Simulation summary

compound  space group  theory  shortest distance from Lu to its first shell of neighbours [Å]  longest distance from Lu to its first shell of neighbours [Å]
Lu2Mo2C3  C2/m, #12  r2SCAN  2.347  2.525